## Si: silicon with 1 N and 2 S added, and 4 Si removed, in charge state +1, structure 9a4895
PBEsol results
energy relative to the starting structure: -1.43 eV